Calculated properties

With HSE06 hybrid DFT, we obtain for MoGaSr4O8 (Cmmm) a calculated band gap of 1.57 eV.
With r2SCAN meta-GGA, we obtain for In2Pd2Y3 (Cmmm) a calculated band gap of 0.00 eV.
Calculations on Ba3GeO5 (I4/mcm) with HSE06 hybrid DFT yield a calculated band gap of 4.55 eV.
Calculations on NbGaBa4O8 (P2_1/c) with HSE06 hybrid DFT yield a calculated band gap of 4.69 eV.
Calculations on Al12NiSc4 (Im-3m) with r2SCAN meta-GGA yield a calculated band gap of 0.00 eV.
Calculations on Mn2CaO6 (C2/m) with HSE06 hybrid DFT yield a calculated band gap of 1.76 eV.
With HSE06 hybrid DFT, we obtain for GaDy3O6 (Cmc2_1) (remark: 4f levels left out) a calculated band gap of 5.33 eV.
Calculations on MnInIBr2 (P21/m) with HSE06 hybrid DFT yield a calculated band gap of 2.23 eV.
Calculations on NdClF2 (Cmcm) with HSE06 hybrid DFT (remark: 4f levels left out) yield a calculated band gap of 6.61 eV.
With HSE06 hybrid DFT, we obtain for Pb2Mn(HF2)F8 (P-1) a calculated band gap of 0.32 eV.
Calculations on Al6IrCo5 (Cmmm) with r2SCAN meta-GGA yield a calculated band gap of 0.00 eV.
With HSE06 hybrid DFT, we obtain for barićite (Mg3(PO4)2·8H2O) a calculated band gap of 7.08 eV.
Calculations on GdNa2F6 (P321) with HSE06 hybrid DFT yield a calculated band gap of 0.50 eV.
With HSE06 hybrid DFT, we obtain for AuAgSe4 (P2_1/m) a calculated band gap of 0.41 eV.
With r2SCAN+U, we obtain for CeMoF6 (P312) a calculated band gap of 2.22 eV.
Calculations on Bi2Ga4In5 (C2/m) with r2SCAN meta-GGA yield a calculated band gap of 0.00 eV.
With HSE06 hybrid DFT, we obtain for SnEu2Sr2F10 (I4/mmm) a calculated band gap of 1.44 eV.
Calculations on PaGeO4Br (C2/m) with r2SCAN meta-GGA yield a calculated band gap of 2.04 eV.
With HSE06 hybrid DFT, we obtain for Ti3CuLa2Ca2O12 (P4/mmm) a calculated band gap of 1.93 eV.
Calculations on MnTl2GeBr6 (R-3) with r2SCAN+U+rVV10 yield a calculated band gap of 2.58 eV.
Calculations on NbCaO3 (R-3c) with HSE06 hybrid DFT yield a calculated band gap of 0.00 eV.
Calculations on NaSnClF2 (P21/m) with HSE06 hybrid DFT yield a calculated band gap of 4.50 eV.
With r2SCAN meta-GGA, we obtain for GaRh4Sb (Cmcm) a calculated band gap of 0.00 eV.
Calculations on P4O6S (P2_1/c) with HSE06 hybrid DFT yield a calculated band gap of 4.60 eV.